DFT results

HSE06 run on 2H-aluminium nitride, carbon replacing aluminum, charge 0, spin 1/2, about Cs symmetry, nucleus: Al with 4 N at 1.87 to 2.03 Å, 3.15 Å from the atom with the most spin finished: ²⁷Al nuclear quadrupole coupling constant (NQCC) = -7.97 MHz, EFG asymmetry parameter η = 0.44, local spin population from Voronoi analysis = 0.029 electrons, N_s↑ − N_s↓ in the atom's PAW sphere = 0.009 electrons, integrated p spin density inside the atomic PAW sphere = 0.011 electrons, atomic d spin population ρ_d (PAW sphere) = 0.001 electrons
DD-PBE0 on HSE06 geometries run on alpha-Al2O3 [R-3c], P on Al's site, charge -1, spin 1/2, about C3 symmetry, nucleus: Al with 6 O at 1.87 to 1.98 Å, 3.18 Å from the atom with the most spin finished: ²⁷Al nuclear quadrupole coupling constant (NQCC) = 2.42 MHz, local spin population from Voronoi analysis = 0.009 electrons